Calculated properties

Crystal	Space group	Case	Theory	Remark	Result
A15 Nb3Si	Pm-3n	+1.2% biaxial strain in the (111) plane	rSCAN	-	DOS within ~0.2 eV of E_F 1.297 states/eV per atom
Ir3PuB2	P6/mmm	-	LDA	-	DOS within ~0.2 eV of E_F 1.171 states/eV per atom; spin polarisation near the Fermi level 89.38 %; largest single-site spin moment (m_max) 4.737 μ_B
PdMn2Ti3	P4/mmm	-	WC	-	DOS within ~0.2 eV of E_F 0.452 states/eV per atom
1T-VSe2	P-3m1	at 0.5 GPa	LDA+SOC	-	DOS within ~0.2 eV of E_F 0.895 states/eV per atom; mean carrier speed at the Fermi energy 2.630 10⁵ m/s; largest single-site spin moment (m_max) 0.000 μ_B
TaZr2Te6	C2/m	+1.5% shear strain between [100] and [010]	rev-vdW-DF2	-	DOS within ~0.2 eV of E_F 0.481 states/eV per atom; strain energy 0.569 meV per atom; tangential stress 0.421 GPa
Cu3LaSb2	P-3m1	-	PBEsol	-	DOS within ~0.2 eV of E_F 0.122 states/eV per atom
TaSe2	R-3m	-	LDA	-	DOS within ~0.2 eV of E_F 0.566 states/eV per atom; mean carrier speed at the Fermi energy 4.783 10⁵ m/s
NbO2	Fm-3m	-	HSE06	doubtful: a missing or small moment may come from starting with too little spin, or none	DOS within ~0.2 eV of E_F 0.855 states/eV per atom; mean carrier speed at the Fermi energy 2.429 10⁵ m/s; energy per atom referenced to the I41/a structure 352.2 meV per atom
FeAc2NaS6	Fm-3m	-	PBEsol+SOC	-	DOS within ~0.2 eV of E_F 0.686 states/eV per atom; largest single-site spin moment (m_max) 1.991 μ_B; magnitude of the largest atomic orbital magnetic moment 0.040 μ_B
NiHfSi2	Pmn21	-	HISS+SOC	-	DOS within ~0.2 eV of E_F 0.192 states/eV per atom
WFe5	P-62m	-	v2-sregTM	doubtful	DOS within ~0.2 eV of E_F 1.157 states/eV per atom
RuPdCo6	Pmm2	-	PBEsol	-	DOS within ~0.2 eV of E_F 1.124 states/eV per atom; spin polarisation near the Fermi level -21.61 %; largest single-site spin moment (m_max) 1.657 μ_B
Cr4W4Ta	I4/mmm	+1% biaxial strain in the (001) plane	PBEsol	-	DOS within ~0.2 eV of E_F 0.558 states/eV per atom; strain energy 4.377 meV per atom; mean in-plane normal stress in the tension-positive convention 5.009 GPa
Sn2NiInCu	P3m1	-	r2SCAN	-	DOS within ~0.2 eV of E_F 0.396 states/eV per atom
Ba2AgTl4Al3	P-4m2	-	r2SCAN	-	DOS within ~0.2 eV of E_F 0.399 states/eV per atom
InN	P-6m2	-	WC	-	DOS within ~0.2 eV of E_F 0.200 states/eV per atom; mean carrier speed at the Fermi energy 3.812 10⁵ m/s